Calculated properties

| compound | symmetry | theory | effective density of valence states at 300 K [per cm³] | distance to the next valence band of its spin [eV] | distance to the valence top of the other spin [eV] |
|---|---|---|---|---|---|
| monoclinic Pu$_3$NiTl$_2$O$_{12}$ | C2/m | r2SCAN meta-GGA | 1.1e+20 | 0.43 | 0.35 |
| orthorhombic CrTb$_3$Se$_6$ | Pnnm | r2SCAN meta-GGA | 7.3e+18 | 0.00 | 0.04 |
| triclinic Ag$_2$F$_5$ | P$\bar{1}$ | r2SCAN meta-GGA | 7.6e+19 | 0.13 | 0.12 |
| orthorhombic manganese orthostannate (Mn$_2$SnO$_4$) | Imma | r2SCAN+U | 3.1e+20 | 0.11 | 1.12 |
| triclinic Ni$_4$Bi$_3$LaO$_{12}$ | P1 | r2SCAN+U | 5.6e+20 | 0.21 | 0.02 |
| ZnIrF6 | R-3 | r2SCAN meta-GGA | 1.9e+21 | 0.00 | 0.28 |
| triclinic C$_5$H$_{10}$Cl$_3$MoO$_2$ | P$\bar{1}$ | r2SCAN+rVV10 | 7.3e+20 | 0.01 | 1.43 |
| monoclinic VNaKO$_3$ | C2/c | r2SCAN+U | 6.5e+20 | 0.00 | 1.83 |
| Na5VCl8 | Cmmm | r2SCAN+U+rVV10 | 3.2e+20 | 0.00 | 0.83 |
| monoclinic Pu$_2$I$_2$Cl$_3$ | C2/m | r2SCAN+rVV10 | 1.4e+21 | 0.00 | 2.06 |
| tetragonal RuAgCaF$_6$ | P4$_2$nm | r2SCAN meta-GGA | 1.2e+21 | 0.00 | 0.40 |
| trigonal IrCrGdO$_6$ | P$\bar{3}$1c | r2SCAN+U | 1.3e+20 | 0.00 | 0.32 |
| triclinic Ni$_5$Li$_3$OF$_{11}$ | P1 | r2SCAN+U | 3e+20 | 0.32 | 0.09 |
| rhombohedral NpSm$_3$Rb$_4$S$_8$ | R$\bar{3}$m | r2SCAN+rVV10 | 1.1e+20 | 0.00 | 1.71 |
| CsLiMoBr6 | C2 | r2SCAN+U+rVV10 | 1.2e+20 | 0.09 | 0.29 |
| FeCr2SeS3 | Imm2 | r2SCAN meta-GGA | 4.7e+20 | 0.02 | 0.23 |